Task: estimate the r2SCAN result for interstitial Ru in zinc-blende GaAs [F-43m] (charge +2, atom: As with 4 Ga at 2.49 to 2.50 Å and 1 Ru at 2.80 Å, 2.8 Å from the defect).
Answer: ground-state q_Bader(As) -0.66 e and defect-induced change in the Bader charge on arsenic 0.01 e

Task: estimate the rev-vdW-DF2 result for Ru(PF₂)(PF₃)₂* → Ru(PF₂)(PF₃)* + PF₃* on Ru(0001) (remark: this method missed its lab check; an earlier saddle may be higher).
Answer: E_TS − E_IS, with the adsorbed reactant as initial state 0.37 eV

Task: estimate the transition-state theory on optB88-vdW//r2SCAN+rVV10 result for HfCl4 adsorbed on a full inhibitor layer of HCOOH (bound by HCOOH + NH2* → CHO2* + NH3; 4.3 per nm²), less one molecule per cell, on NH₂/NH-terminated amorphous Si₃N₄ (4.3 NH₂/nm², 4.3 NH/nm²) (A = 1.16 nm², P = 10 Pa) (remark: not checked against measurements; one patch of a glass that a learned potential made; the slab has a lower form; with estimated vibrations).
Answer: log10 of the equilibrium fractional coverage of the molecular (non-dissociated) precursor state at 250 °C, ignoring its reactions 0.0

Task: estimate the optB88-vdW//r2SCAN+rVV10 result for the reaction [C4H9S]* + AlMe2(OiPr) → Me* + [C4H9S]AlMe(OiPr) (AlMe2(OiPr) = isopropoxodimethylaluminium) at a full inhibitor layer of butanethiol (bound by BuSH → C4H9S* + ½ H2; 6.1 per nm²) on bare Cu(111) (1.48 nm² cell) (remark: not checked against measurements; from a constrained structure, not a true saddle).
Answer: apparent barrier (transition state vs. separated reactants) 3.22 eV and activation barrier relative to the adsorbed state 3.76 eV